{"formula": "gaseous Zr(OMe)3(NHMe2)", "case": "name: (dimethylamine)trimethoxozirconium", "xc": "ωB97M-V//ωB97X-D3(BJ)", "remark": "not checked against measurements; the ion is at best metastable", "EA (adiabatic) [eV]": -0.11}